Ti2Co4CuRh (P4/mmm) (1 + 1 superlattice) was studied in LDA, where its magnetic moment equals 0.0 μB per atom. Within MGGAC, Bi2 Fe2 N1 Sr2 (#12) (remark: not the ground state; doubtful: the cells may be in different spin or electronic states, so their differences needn't come from the stated change) is found to have a density of states within about 0.4 eV of the Fermi level of 0.516 states/eV per atom. Within N12, SrAuSnPb (Amm2) (1 + 1 superlattice) (remark: doubtful: it relaxed to a cell whose proportions differ from the given one's by over 8%) is found to have a volume of 29 Å³ per atom. Within r²SCAN, Ca2 Pt1 Rh1 Si2 (#11) (2/2 superlattice) is found to have a formation energy of -0.9 eV per atom.